First-principles data

We ran r2SCAN-D4//ωB97X-D3(BJ) on the gas-phase dissociative electron attachment e⁻ + Hf(CH2SiMe3)Cl3 → Hf(CH2SiMe3)Cl2 + Cl⁻ (remark: not checked against measurements) and found that its thermochemical onset at 0 K is 1.83 eV.

When a Zn atom (bonded to 5 O; 3.72 Å from the defect) at an O vacancy holding one H (charge -1; as H on metal; the missing O was bonded to 3 In and 1 Ga; nearest metals Ga at 1.5 Å, Zn at 1.9 Å, Ga at 2.2 Å, Zn at 3.2 Å and Ga at 3.3 Å) in amorphous InGaZnO4 is calculated with r²SCAN (remark: such values missed their lab check; a learned potential made the glass; metals trap two of the electrons, and in HSE06 such forms are almost never as stable as charge +1), the ⁶⁷Zn quadrupole coupling constant (C_Q) is -4.3 MHz and the asymmetry ηQ of the quadrupole coupling tensor is 0.89.